{"formula": "PtMoS2Te2", "sg": "P3m1", "xc": "HSE06", "calculated band gap [eV]": 0.00}
{"formula": "zinc germanium phosphide (ZnGeP2)", "sg": "Pna2_1", "xc": "r2SCAN+D3(BJ)", "calculated band gap [eV]": 1.26, "lab value": "ZnGeP2 (chalcopyrite, I-42d): band gap 2.2 eV (298 K)"}